| Formula | Space group | experiment | Theory | Result |
|---|---|---|---|---|
| MnCm6Si2S14 | P3 | - | r²SCAN shifted to the HSE06 gap | refractive index at 589 nm (across c) 2.75; refractive index at 589 nm (along c) 2.72 |
| Rb2AgF3 | C2/c | - | r²SCAN shifted to the HSE06 gap | refractive index at 589 nm (along b) 1.52; refractive index at 589 nm (nearly perpendicular to the bc plane) 1.52; refractive index at 589 nm (at 9° from c) 1.55 |
| RbLiPbF6 | P-31c | - | r²SCAN shifted to the HSE06 gap | refractive index at 589 nm (across c) 1.47; refractive index at 589 nm (along c) 1.45 |
| C11H14O3 | P1 | - | r²SCAN+rVV10 shifted to the HSE06 gap | refractive index at 589 nm (at 53° from b) 1.62; refractive index at 589 nm (at 44° from b) 1.67; refractive index at 589 nm (at 42° from c) 1.70 |
| CrF4 | I41md | - | r²SCAN+U shifted to the HSE06 gap | refractive index at 589 nm (across c) 1.74; refractive index at 589 nm (along c) 1.71 |
| ScAlIrO6 | P-31c | - | r²SCAN shifted to the HSE06 gap | refractive index at 589 nm (across c) 3.76; refractive index at 589 nm (along c) 3.38 |
| GdCOB | Cm | - | r²SCAN shifted to the HSE06 gap | refractive index at 589 nm (at 19° from c) 1.72; refractive index at 589 nm (along b) 1.73; refractive index at 589 nm (at 30° from a) 1.75 |
| K4YAc3O8 | R-3m | - | r²SCAN shifted to the HSE06 gap | refractive index at 589 nm (across c) 1.89; refractive index at 589 nm (along c) 1.80 |
| SrTiF6·2H2O | P21/c | - | r²SCAN shifted to the HSE06 gap | refractive index at 589 nm (perpendicular to the bc plane) 1.51; refractive index at 589 nm (along b) 1.51; refractive index at 589 nm (along c) 1.53 |
| Cs2HBr | R3m | - | r²SCAN+rVV10 shifted to the HSE06 gap | refractive index at 589 nm (across c) 1.69; refractive index at 589 nm (along c) 1.71 |
| Cu2CdCl4 | P-42m | - | r²SCAN shifted to the HSE06 gap | refractive index at 589 nm (across c) 1.95; refractive index at 589 nm (along c) 1.96 |
| K4CdPd3O8 | C2/m | - | r²SCAN shifted to the HSE06 gap | refractive index at 589 nm (perpendicular to the ab plane) 2.18; refractive index at 589 nm (along b) 2.65; refractive index at 589 nm (along a) 2.95 |
| inverse spinel magnesium orthotitanate | Imma | Mg2TiO4 (cubic, Fd-3m): refractive index = 1.959 (at 589 nm) | r²SCAN shifted to the HSE06 gap | refractive index at 589 nm (along a) 1.89; refractive index at 589 nm (along b) 2.01; refractive index at 589 nm (along c) 2.07 |
| HfP2O7 | Pnnm | - | r²SCAN shifted to the HSE06 gap | refractive index at 589 nm (along a) 1.58; refractive index at 589 nm (along b) 1.59; refractive index at 589 nm (along c) 1.60 |
| Rb3(B12H12)At | R-3m | - | r²SCAN shifted to the HSE06 gap | refractive index at 589 nm (across c) 1.82; refractive index at 589 nm (along c) 1.81 |
| Cs4P2Se6·4H2O | Pnnm | - | r²SCAN shifted to the HSE06 gap | refractive index at 589 nm (along a) 2.01; refractive index at 589 nm (along b) 2.10; refractive index at 589 nm (along c) 2.13 |
| Rb2HfW3O12 | R-3m | - | r²SCAN shifted to the HSE06 gap | refractive index at 589 nm (across c) 2.18; refractive index at 589 nm (along c) 2.23 |
| Na3CoH6 | Pnma | - | r²SCAN shifted to the HSE06 gap | refractive index at 589 nm (along a) 1.75; refractive index at 589 nm (along b) 1.74; refractive index at 589 nm (along c) 1.73 |
| Tl2NpSnS4 | P2/m | - | r²SCAN+rVV10 shifted to the HSE06 gap | refractive index at 589 nm (at 47° from c) 3.21; refractive index at 589 nm (at 30° from a) 3.29; refractive index at 589 nm (along b) 3.34 |
| Cd2MnPuO6 | R-3 | - | r²SCAN+U shifted to the HSE06 gap | refractive index at 589 nm (across c) 2.93; refractive index at 589 nm (along c) 2.96 |
| ordered LiIn0.5Al0.5F3 | Imm2 | - | r²SCAN shifted to the HSE06 gap | refractive index at 589 nm (along a) 1.62; refractive index at 589 nm (along b) 1.61; refractive index at 589 nm (along c) 1.62 |
| C14H18Br2N2O2 | P21/c | - | r²SCAN+rVV10 shifted to the HSE06 gap | refractive index at 589 nm (nearly perpendicular to the ab plane) 1.68; refractive index at 589 nm (along b) 1.84; refractive index at 589 nm (at 7° from a) 1.87 |
| CuInPuS3 | Cmcm | - | r²SCAN shifted to the HSE06 gap | refractive index at 589 nm (along a) 3.07; refractive index at 589 nm (along b) 2.98; refractive index at 589 nm (along c) 2.27 |
| RbPrCr2O8 | P-3m1 | - | r²SCAN shifted to the HSE06 gap | refractive index at 589 nm (across c) 1.92; refractive index at 589 nm (along c) 1.95 |